Computed values

Calculations on tetragonal YNi4P2 (space group P42/mnm) with r2SCAN yield a shear modulus of 85 GPa and a Young's modulus of 220 GPa.
With r2SCAN, we obtain for a (40-1) slab of monoclinic KBi5S8 (space group Cm) a surface energy of 0.23 J/m2.
Calculations on tetragonal Cd4MnTe5 (space group I-4m2) with r2SCAN+rVV10 yield a density of 5.61 g/cm³, an energy above competing phases of 6 meV/atom and a cohesive energy of 2.65 eV/atom.
With HSE06, we obtain for NaP4N7 (space group C2/c) a calculated band gap of 5.75 eV.
Calculations on triclinic LaNiO2(O2) (space group P-1) with r2SCAN yield a formation energy of -1.89 eV/atom.
With r2SCAN, we obtain for the (20-21) surface of Sc6Te2Se (space group P-62m) a surface energy of 1.09 J/m2.
Calculations on rhombohedral Ba3Ir2O9 (space group R-3c) with r2SCAN yield a shear modulus of 32 GPa and a Young's modulus of 85 GPa.
Calculations on tetragonal ZrCo2Si2 (space group I4/mmm) with r2SCAN yield a net magnetic moment of 0.00 μB/atom.